{"compound": "TiPtSiGe", "space_group": "Pmc2_1, #26", "system": "+4.5% (001) biaxial strain, out-of-plane dimension fixed", "method": "PBE", "computed bandgap [eV]": 0.00}
{"compound": "AlB5P6", "space_group": "P-6m2, #187", "method": "LDA", "computed bandgap [eV]": 0.64}
{"compound": "Ga3AlB2N6", "space_group": "Amm2, #38", "system": "at 0.5 gigapascals", "method": "r2SCAN+rVV10", "computed bandgap [eV]": 2.34}
{"compound": "Zr2Pd3AlCl2", "space_group": "I-4m2, #119", "method": "r2SCAN+D3(BJ)-ATM", "computed bandgap [eV]": 0.00}
{"compound": "HfTi2VO8", "space_group": "P2, #3", "system": "-2% strain applied along the [010] axis", "method": "LDA", "computed bandgap [eV]": 0.00}
{"compound": "Sc2ZnSi", "space_group": "P4/mmm, #123", "method": "WC", "computed bandgap [eV]": 0.00}
{"compound": "orthorhombic tridymite (SiO2)", "space_group": "C222_1, #20", "system": "+3% strain applied along the [010] axis", "method": "PBEsol", "computed bandgap [eV]": 5.57, "observed": "unstrained SiO2 (phase not stated): band gap = 9.0 eV (300 K)"}
{"compound": "KF", "space_group": "Fm-3m, #225", "system": "(111) in-plane biaxial strain of +3.6%", "method": "PBE0", "computed bandgap [eV]": 8.49, "observed": "unstrained KF (Fm-3m): band gap = 11.0 eV"}
{"compound": "YTlO3", "space_group": "R32, #155", "method": "PBE", "computed bandgap [eV]": 1.06}
{"compound": "TlInBi2F8", "space_group": "Cm, #8", "system": "+1% strain applied along the [100] axis", "method": "HSE06@PBE", "computed bandgap [eV]": 4.29}
{"compound": "HfTiS4", "space_group": "P2/m, #10", "system": "at 2 gigapascals", "method": "vdW-DF-cx", "computed bandgap [eV]": 0.00}
{"compound": "Ag3Pt", "space_group": "Pm-3m, #221", "method": "LAK", "computed bandgap [eV]": 0.00}